Calculated properties

Crystal & System & Method & Lowest zone-center optical phonon frequency (negative if imaginary) [cm⁻¹] \\
\hline
Heusler Co$_{2}$MnGe & -1.5% biaxial strain in the (001) plane & DFT (r2SCAN) & 221.4 \\